Calculated properties

compound; case; method; remark; result
substitutional Ga on the Ge or Si site at the SiO2/Si0.75Ge0.25(001) heterointerface; 0.83·10¹⁴ at./cm²; DFT (r2SCAN); "a nearly equal site gives another shift; an idealized interface; this method failed its lab check"; segregation energy (from the interior of Si0.75Ge0.25) -0.04 eV
VNi2 on ZnO(000-1); -; DFT (r2SCAN); -; interface energy 0.19 J/m²
α-FeSi2 on Si(001), with segregated Au; -; DFT (r2SCAN); -; interface energy 1.10 J/m²
NiAl(110) on MgO(001) (rock salt structure); -; r2SCAN+rVV10; -; spacing 2.58 Å
Os (10-10) with a MoGe2 (100) overlayer; -; r2SCAN+rVV10; -; "work of separation 4.24 J/m²; shortest distance across 2.40 Å; contact potential -0.30 eV"
HgCdO2 (11-1) with a ScNi2 (100) overlayer; -; r2SCAN+rVV10; this method failed a lab check: work of separation; work of separation 4.05 J/m²
MgGeAs2 (100)/GaAs (100) interface, coincidence cell 2; -; r2SCAN+rVV10; not checked against measurements; "valence offset (film less substrate) -0.30 eV; conduction offset (film less substrate) -0.01 eV"
Ge0.46875Si0.53125/Si interface on Si(001); -; HSE06 with spin–orbit coupling; -; "electron barrier from the first layer into the second -0.165 eV; hole barrier from the first layer into the second 0.489 eV; calculated first layer's gap 0.799 eV; calculated second layer's gap 1.123 eV"
YB2 on SiGe (110); -; DFT (r2SCAN); -; interface energy 0.77 J/m²
Li2Te (111) contacted by ErAs (100); -; r2SCAN+rVV10 with HSE06 band edges; "this method failed a lab check: a barrier's change between two metals on one substrate; 4f levels left out"; "electron barrier 1.69 eV; hole barrier 1.23 eV"
Bi in place of Si at the interface of WSi2(110) on Si(001); 1.12×10¹⁴ per cm²; hybrid DFT (HSE06); "an idealized interface; the same calculation in r2SCAN failed its lab check"; "energy relative to the main interface site (in place of Si, in the interior of Si) 0.97 eV; energy relative to the main interface site (in place of Si, in the third atomic layer of Si) 0.43 eV; energy relative to the main interface site (in place of Si, in the second atomic layer of Si) 0.01 eV; energy relative to the main interface site (in place of Si, in the first atomic layer of Si) 0.00 eV; energy relative to the main interface site (in place of Si, in the interior of WSi2) 3.65 eV"
Pb3Pt electrode on a-Al2O3; -; DFT (r2SCAN); a learned potential made the glass; "work function of the parted electrode 3.860 eV; unrelaxed work of separation 0.293 J/m²"
tetragonal HfO2 (101) with a Hf (0001) overlayer; -; r2SCAN+rVV10; this method failed a lab check: work of separation; work of separation 2.26 J/m²
Mo3Ga on ZnS(110); -; DFT (r2SCAN); -; interface energy 1.63 J/m²
AlInAs2 (100) [zincblende (110)] with a SnS (100) overlayer; -; r2SCAN+rVV10; -; "work of separation 0.46 J/m²; shortest distance across 2.26 Å; interface dipole -0.88 eV"
H interstitial at the 4H-SiC(0001)/SiO2 interface; 1.74·10¹⁴ at./cm²; hybrid DFT (HSE06); "energies inside the oxide are probably several eV too high; an idealized interface; this method failed its lab check"; "energy relative to the main interface site (as an interstitial, in the interior of 4H-SiC) 1.00 eV; energy relative to the main interface site (as an interstitial, in the interface) 0.00 eV; energy relative to the main interface site (as an interstitial, in the interior of SiO2) 0.28 eV"
Ti2N on Ge (001); -; r2SCAN with HSE06 band edges; this method failed its lab check; "electron barrier 0.55 eV; hole barrier 0.11 eV"
SrAu2O4 (100) with a Zr (10-10) overlayer; -; r2SCAN+rVV10; this method failed a lab check: work of separation; work of separation 7.75 J/m²
ZnF2 (100) with a SrCN2 (01-12) overlayer; -; r2SCAN+rVV10; -; "work of separation 0.78 J/m²; shortest distance across 2.02 Å; interface dipole -2.38 eV"
YCrO3 (100) with a CoSi2 (110) overlayer; -; r2SCAN+rVV10; this method failed a lab check: work of separation; work of separation 2.09 J/m²
HfNi2Ga on CdS (000-1); -; DFT (r2SCAN); -; interface energy -0.65 J/m²
P4/mmm CoPt(100) on Cmcm Ta3N5(001); -; r2SCAN+rVV10; -; "shortest distance across 1.90 Å; interface dipole 0.82 eV"
CoAl (110) bonded to rock salt-type LiCl (001); -; r2SCAN+rVV10; this method failed a lab check: a work of adhesion's change between two substrates; "work of separation 0.26 J/m²; work of adhesion (at most twice the metal's surface energy) 0.26 J/m²; contact angle 155 degrees"
Ge on (001) Si with Zn substitution for either Ge or Si at the interface; 1.69·10¹⁴ at./cm²; DFT (r2SCAN); -; "energy relative to the main interface site (in place of Si, in the interior of Si) 0.81 eV; energy relative to the main interface site (in place of Si, in the sixth atomic layer of Si) 0.78 eV; energy relative to the main interface site (in place of Si, in the third atomic layer of Si) 0.68 eV; energy relative to the main interface site (in place of Si, in the second atomic layer of Si) 0.63 eV; energy relative to the main interface site (in place of Si, in the first atomic layer of Si) 0.36 eV; energy relative to the main interface site (in place of Ge, in the first atomic layer of Ge) 0.25 eV"